Computed values

compound & case & functional & remark & ΔE relative to the polar Pca2_1 phase [meV per formula unit] \\
\hline
vacancy-compensated P21/c HfO2 with 12.5 cation% Y and 3.12% of the O sites empty (dopants filling adjacent cation layers in sequence, layer normal along c of the polar phase) & Hf28Y4O62 supercell, zero stress & r2SCAN meta-GGA & not checked against measurements; a more distorted form of the stress-free polar phase is lower & -36.9 \\
Mg-Ta co-doped m-ZrO2 (P21/c), 6.25 cat% Mg and 12.5 cat% Ta & fully relaxed, single Zr26Ta4Mg2O64 SQS & HSE06 on r²SCAN+rVV10 geometries & not checked against measurements & -71.9 \\
ZrO2 in the antipolar Pbca structure, dual-substituted on the cation sublattice with 6.25% Ge and 6.25% Sn & fully relaxed, single Zr28Ge2Sn2O64 SQS & HSE06 on r²SCAN+rVV10 geometries & not checked against measurements & 40.3 \\
antipolar orthorhombic (Pbca) Hf0.5Zr0.5O2 with N on 3.12% of the anion sites and F on 3.12% of the anion sites & stress-free, one quasi-random Hf16Zr16O60N2F2 cell & r2SCAN meta-GGA & not checked against measurements & -12.2 \\
nonpolar orthorhombic Pbcn polymorph of HfO2 in which Gd occupies 12.5% of the metal positions and F occupies 6.25% of the anion positions & fully relaxed, single Hf28Gd4O60F4 SQS & r²SCAN+rVV10 & not checked against measurements & 62.6 \\
tetragonal HfO2 in P42/nmc with Gd at 12.5% and Si at 6.25% of the cation sites and O vacancies at 3.12% of the O sites for charge neutrality & fully relaxed, single Hf26Gd4Si2O62 SQS & DFT-LDA & the same calculation in r2SCAN+rVV10 missed its lab check; the polar phase is strongly distorted; the tetragonal cell is distorted, and is tetragonal only on average & -73.6 \\
tetragonal P42/nmc Hf0.5Zr0.5O2 with Ba and Nb substituting 6.25% and 12.5% of the cations, respectively & fully relaxed, single Hf13Zr13Nb4Ba2O64 SQS & r2SCAN meta-GGA & the same calculation in r2SCAN+rVV10 missed its lab check; the tetragonal cell is distorted, and is tetragonal only on average & -6.0 \\
non-polar orthorhombic (Pbcn) HfO2 with Mg on 6.25% of the cation sites and Mo on 6.25% of the cation sites & stress-free, one quasi-random Hf28Mg2Mo2O64 cell & GGA-PBEsol & not checked against measurements & 36.7 \\
ZrO2:La,H (P21/c monoclinic) with 6.25% cation-site La and 3.12% anion-site H & fully relaxed, single Zr30La2O62H2 SQS & GGA-PBEsol & not checked against measurements & -24.8 \\
P21/c HfO2 with C substituting on 3.12% of anion sites, charge-balanced by O vacancies at 3.12% site concentration & Hf32C2O60 supercell, zero stress & HSE06 on r²SCAN+rVV10 geometries & not checked against measurements & -97.9 \\
Y-W co-doped m-ZrO2 (P21/c), 12.5 cat% Y and 6.25 cat% W & fully relaxed, single Zr26Y4W2O64 SQS & r²SCAN+rVV10 & not checked against measurements & -27.5 \\
Al-V co-doped m-HfO2 (P21/c), 3.12 cat% Al and 3.12 cat% V & fully relaxed, single Hf30AlVO64 SQS & DFT-LDA & not checked against measurements & -53.7 \\